First-principles data

CuMgV2O7 (P2/c)
functional: r²SCAN
atomic volume: 12.3 Å3/atom

intermetallic ScNi2Ga (P6_3/mmc, No. 194), (10-13) facet, no spin
functional: r²SCAN
workfunction: 4.03 eV

scandium nickel silicide (Sc3Ni7Si4) (C2/m, No. 12)
functional: r²SCAN
elongation of the Wulff shape: 1
flatness of the minimum-surface-energy crystal shape: 1.05
fraction of the Wulff shape covered by the predominant {hkl} family: 27 %
weighted surface energy of the Wulff shape: 1.885 J/m2
nanoparticle formation energy (size 5 nm): -0.547 eV/atom
sphericity (Wulff construction): 0.95

intermetallic Eu2CdTl (Fm-3m, No. 225)
functional: r2SCAN+rVV10
atomic volume: 29.6 Å3/atom

Zr2AlC MAX phase, H interstitial defect (H_i)
functional: r²SCAN
binding energy (BE) of one additional H atom: 0.52 eV
volume change on inserting one H atom: 0.6 Å3
net cell magnetic moment change ΔM for one added H atom: 0.00 Bohr magnetons

intermetallic Rh5HgGa4 (P4/mmm, No. 123)
functional: r²SCAN
modulus of elasticity in shear: 76 GPa
modulus of elasticity: 202 GPa

Ti8CO4 (P-4m2)
functional: r2SCAN+rVV10
formation enthalpy: -1.93 eV/atom

Ag2AsSe3 (Imm2, No. 44), neutral vacancy on the Ag sublattice (VAg)
functional: r2SCAN+rVV10
total magnetic moment difference (cell with one vacancy minus perfect cell): 0.00 Bohr magnetons

strontium yttrium bismuth oxide (Sr2YBiO6) (Pn-3, No. 201)
functional: r2SCANh
atomic volume: 14.9 Å3/atom

ZrGeTe3 (Pnma, No. 62)
functional: r²SCAN
density: 5.41 g cm⁻³
signed distance to the hull of all other phases (positive above): 44 meV per atom
atomisation energy per atom: 3.91 eV/atom

scandium magnesium oxide (Sc6Mg2O) (P-3m1, No. 164)
functional: r²SCAN
atomic volume: 21.0 Å3/atom

nickel zinc germanide (Ni13ZnGe8) (P3_121, No. 152)
functional: r²SCAN
net magnetization: 0.00 μ_B/atom

perovskite calcium titanium oxide (Pnma, No. 62), Y replacing Ti (YTi)
functional: r2SCAN, against HSE06's band edges
acceptor ionization energy: 0.61 eV
ionization energy of the deepest defect level, measured from the nearer band edge: 0.61 eV

BaPd6Ga4 (P-6m2), neutral Ga vacancy
functional: r²SCAN
total magnetic moment difference (cell with one vacancy minus perfect cell): 0.00 Bohr magnetons

copper zinc gallium selenide (CuZnGaSe3) (I-42d, No. 122)
functional: r2SCAN+rVV10
atomic volume: 21.8 Å3/atom

intermetallic Fe3CoGa (Cm, No. 8), (010) facet
functional: r²SCAN
specific surface energy: 2.07 J/m2